Computed values

Within r2SCAN+rVV10, a free-standing rutile (P42/mnm) SnO<sub>2</sub>(100) slab with 6 cation layers (2×1 slab model with a 30 Å² cross section, 1 NH<sub>3</sub> added to each of its two faces) (remark: not checked against measurements) is found to have a σ<sub>surf</sub> along the 6.40 Å cell vector (tension-positive convention) of 3.48 N/m, a surface stress perpendicular to the 6.40 Å cell edge (tensile positive) of -0.31 N/m and a magnitude of the surface shear stress along the 6.40 Å cell edge of 0.00 N/m.